Calculated properties

At the DD-r2SCAN level, the complex formed by Zn on the Al site and Ge on the Al site (ZnAl–GeAl) in alpha-aluminium oxide (space group R-3c) (in its lowest form at each charge) (remark: the supercell may bias an open shell's anisotropy; not checked against measurements) shows a lowest principal value of the elastic dipole (positive if it expands the crystal) (charge +1, Fermi level at the valence band top) of 4.5 eV, a middle principal value of the elastic dipole (positive if it expands the crystal) (charge +1, Fermi level at the valence band top) of 7.9 eV and a highest principal value of the elastic dipole (positive if it expands the crystal) (charge +1, Fermi level at the valence band top) of 14.6 eV.